Q: What does binary-encounter-Bethe (BEB) theory on G0W0 levels//ωB97X-D3(BJ) give for gaseous PdF3 (name: palladium trifluoride) (remark: not checked against measurements)?
A: The total EI cross section (200 eV) is 7.91 Å², the total EI cross section (500 eV) is 5.24 Å² and the total EI cross section (1000 eV) is 3.34 Å².